3R-moly disulfide, electrons / HSE06+SOC / Seebeck coefficient S at T = 300 K and doping concentration 1e+18 cm⁻³ -601 μV/K / Seebeck coefficient S at T = 300 K and doping concentration 1e+19 cm⁻³ -403 μV/K / Seebeck coefficient S at T = 300 K and doping concentration 1e+20 cm⁻³ -212 μV/K / Seebeck coefficient S at T = 300 K and doping concentration 1e+21 cm⁻³ -70 μV/K